At the HSE06 level, a (0001)-oriented surface of Ga2Ag3 (R-3) (film thickness 10.7 Å) shows a work function of 3.92 eV.
According to LDA, a (110) film of MgNbCo2 (about 11 Å thick, with Ga for the outermost Mg) (remark: doubtful) has a work function of 4.63 eV.
According to HSE06, the (110) surface of Sc2MoMn (P4mm) (4.3 Å film) has a work function of 3.79 eV.
According to PBEsol, a (010)-oriented surface of CaBa5 (Amm2) (film thickness 4.3 Å) has a work function of 2.37 eV.